Calculated properties

* FeSc₂TaS₆ (space group R3, No. 146): r2SCAN+rVV10 energy of formation -1.5 eV/atom
* Ti₃AlP₄ (space group P3m1, No. 156): r2SCAN+rVV10 energy of formation -1.0 eV/atom
* Ba₂IrO₅ (space group Pnma, No. 62): r²SCAN energy of formation -2.1 eV/atom
* Sc3O5 (space group P1): r²SCAN energy of formation -3.5 eV/atom
* CuCo₃O₄ (space group C2/m, No. 12): r2SCAN+U energy of formation -1.1 eV/atom
* Cs₂₃Ba₃GdNi₄F₄₈ (space group P1, No. 1): r2SCAN+U energy of formation -2.9 eV/atom
* HfO(NO3)2 (space group P21): r2SCAN+rVV10 energy of formation -1.3 eV/atom
* CoHfSnO6 (space group P42nm): r2SCAN+U+rVV10 energy of formation -2.1 eV/atom